At the r2SCAN ΔSCF level, a Zn atom (neighbours O at 1.88, 1.92, 2.10 and 2.11 Å; nearest metal Zn at 2.76 Å; 2.46 Å from the defect) at interstitial H (charge +1; as a hydroxyl; nearest metals Zn at 2.4 Å, Zn at 2.5 Å, Zn at 2.6 Å, Ga at 2.9 Å and Zn at 3.2 Å) in amorphous oxide with a metal composition of In:Ga:Zn = 2:1:3 (remark: not checked against measurements; a learned potential made the glass; includes a lasting rearrangement of the glass; without the cell's charged background, about 0.2 eV higher per unit of positive charge) shows a Zn 2p core-level binding energy shift relative to the Zn average in the defect-free film of -0.04 eV.

At the RPBE//rev-vdW-DF2 level, Co(iPr-dad)2 adsorbed on Co/Si-terminated CoSi(100) precovered with 0.6 iPr-dad per nm² (1.56 nm² cell, iPr-dad: 1,4-diisopropyl-1,4-diazabutadiene) (remark: the same calculation in rev-vdW-DF2 missed its lab check on clean surfaces) shows an adsorbate binding energy (negative = attractive) of 1.09 eV and a shift in adsorption energy vs. the clean surface (positive if weaker) of 0.34 eV.

At the RPBE//rev-vdW-DF2 level, SiH₂Cl on Si-terminated tetragonal WSi₂(112) with 14.5 preadsorbed Si atoms/nm² (surface cell area 1.24 nm²) (remark: the same calculation in rev-vdW-DF2 missed its lab check on clean surfaces; the surface itself rearranges; the search may have missed a lower arrangement of the layer) shows a reaction energy to form it from the gases SiH₄, HCl and H₂ of -1.36 eV and a shift in adsorption energy vs. the clean surface (positive if weaker) of -0.16 eV.

At the PBEsol on HSE06 geometries level, the (Li_Ga–Mn_Ga) defect complex in wurtzite GaN (P6₃mc, No. 186) (charge +1, spin 1/2, about Cs symmetry, nucleus: Ga with 4 N at 1.92 to 1.96 Å, 6.12 Å from the atom with the most spin, mean of 2 alike) (remark: the ground state is unsure; may not be the lowest state of this charge; may be spin-contaminated) shows a ⁶⁹Ga quadrupolar coupling constant C_Q of 13.3 MHz and a spin density integrated over the atom's Voronoi cell of 0.002 electrons.

According to transition-state theory with Eckart tunneling on r2SCAN-D4//ωB97X-D3(BJ), the gas-phase ligand-exchange reaction SiBr₂(CH₃)₂ + Al(CH₃)₃ → SiBr(CH₃)₃ + Al(CH₃)₂Br (remark: not checked against measurements) has a base-10 logarithm of the limiting high-pressure rate constant k_∞ in cm³ molecule⁻¹ s⁻¹ at 100 °C of -28.0, a base-10 logarithm of the limiting high-pressure rate constant k_∞ in cm³ molecule⁻¹ s⁻¹ at 200 °C of -25.4, a base-10 logarithm of the limiting high-pressure rate constant k_∞ in cm³ molecule⁻¹ s⁻¹ at 300 °C of -23.6 and a base-10 logarithm of the limiting high-pressure rate constant k_∞ in cm³ molecule⁻¹ s⁻¹ at 400 °C of -22.4.

At the ωB97X-D3(BJ) level, the transition state of the gas-phase ligand exchange Al(CH3)2Cl + Si(CH3)3(N(CH3)2) → Al(N(CH3)2)(CH3)Cl + Si(CH3)4 (reaction path with 2S+1 = 1) shows an Al-C distance (breaking bond) of 2.08 angstrom, an order of the breaking aluminum-carbon bond from Mayer analysis of 0.63, a Si-N distance (breaking bond) of 2.08 angstrom, an order of the breaking silicon-nitrogen bond from Mayer analysis of 0.55, a length of the forming Al–N bond of 1.89 angstrom and a Mayer bond index for the forming Al-N bond of 0.71.

According to RPBE//rev-vdW-DF2, the reaction Ti(CH3CH(CH3)O)4* → Ti(CH3CH(CH3)O)3(CH3C(CH3)O)* + H* on Si/Ti-terminated C54-TiSi2(131) (axes a < b < c) (remark: this method puts whole depositions too far uphill) has a ΔE_r (each adsorbed species calculated separately) of 0.86 eV.

At the DFT-PBEsol level, PtAl₂ (Fm-3m, No. 225) (fluorite lattice, [111] tensile loading under constant 8 GPa hydrostatic confinement, all other strains free to relax, stress and strain as increments from the hydrostatic preload) (remark: past the first instability in r2SCAN) shows a true stress at 10% tensile strain of 10.7 GPa, a true stress at 12.5% tensile strain of 12.2 GPa, a true stress at 15% tensile strain of 14.0 GPa, a true stress at 17.5% tensile strain of 15.4 GPa, a true stress at 20% tensile strain of 16.5 GPa and a true stress at 22.5% tensile strain of 18.3 GPa.

According to harmonic transition-state theory on RPBE//rev-vdW-DF2, the loss of one O atom from adsorbed CH₃O to the Ir(100) surface, leaving CH₃* and O* has a base-10 logarithm of the forward reaction rate constant in s⁻¹ at 200 °C of -4.0, a base-10 logarithm of the forward reaction rate constant in s⁻¹ at 300 °C of -0.9, a base-10 logarithm of the forward reaction rate constant in s⁻¹ at 400 °C of 1.2 and a log10 of the site-normalized backward rate constant in s⁻¹ at unit coverages, 300 °C of -2.7.

At the PBE0-D3(BJ)/SMD//B3LYP-D4 with no outer waters level, the aqueous equilibrium [Cu(CN)2(H2O)]⁻ + CN⁻ ⇌ [Cu(CN)3]²⁻ + H2O (ligand, in any protonation state: cyanide) (remark: the same calculation in ωB97M-V/SMD missed its lab check; the method's mean absolute error on like measurements is 10.0 log units) shows a lg K for complex formation at 25 °C of 8.0.

At the harmonic transition-state theory on r2SCAN+rVV10//rev-vdW-DF2 level, the reaction SiH3CH3* → CH3* + SiH3* on Ru/Si-terminated CsCl-type RuSi(110) precovered with 13.4 O per nm² (0.97 nm² cell) (remark: the same calculation in rev-vdW-DF2 missed its lab check on clean surfaces' barriers; the layer has a lower arrangement that the search missed; the surface itself rearranges; counts from the reactant's rearranged layer; the top may be too high, as its layer is in a higher form than the reactant's; may include a further rebuilding of the surface) shows a log10 γ (reaction probability per gas-phase collision with the surface, no blocking by the layer, 300 °C) of -35.8.

According to DFT (LDA), a bilayer of PtSSe (Se-Pt-S from the bottom) on PtSSe (S-Pt-Se from the bottom) midway between AbC AcB and AbC BaC stacking (sites lettered from the bottom, anions in capitals) (remark: not checked against measurements) has a relative energy ΔE (reference: AbC AcB stacking) of 30.65 meV per unit cell and a van der Waals gap (distance between facing atomic planes) of 2.942 angstrom.